Simulation summary

compound; case; theory; remark; shortest bond from adsorbate S to surface Sr [Å]; minimum H-bond length, adsorbate S-H···O (H···acceptor distance) [Å]; largest change in sulfur-hydrogen bond length on adsorption [Å]
EtSH adsorbed on hydroxylated tetragonal SrTiO3(001), SrO-ended, with 3.3 OH that bridge two Sr and 3.3 lattice OH per nm²; coverage 0.83 × 10¹⁴ cm⁻², molecular state; r2SCAN+rVV10; "the real surface's reconstruction is left out; the surface is metastable, as it has a lower form; at best metastable, as a reacted form is lower in r2SCAN+rVV10"; 3.15; 1.74; 0.049